First-principles data

compound & case & method & remark & ²⁹Si Fermi contact term [MHz] & b(²⁹Si) (A∥ = a + 2b) [MHz] \\
\hline
Si & substitutional Ga adjacent to substitutional In, charge -1, spin 1/2, about C3v symmetry, nucleus: Si with 4 Si at 2.34 to 2.36 Å, 6.19 Å from the atom with the most spin, mean of 3 alike & r²SCAN on HSE06 geometries & the isotropic part lacks core polarization & -16.1 & -3.17 \\